r²SCAN+rVV10 run on PaHIBr [R3m] finished: αs (opaque sample) = 76 %, fraction of daylight transmitted by a 10-nm-thick film = 91 %, spectral extent of optical hyperbolicity = 0.16 eV, mean imaginary dielectric constant ε₂ due to interband transitions at wavelengths of 800 to 2500 nm = 8.2
r2SCAN run on Ti2VZnC [P4/mmm] finished: ρλ along the worst axis = 34.4 ×10⁻¹⁶ Ω m²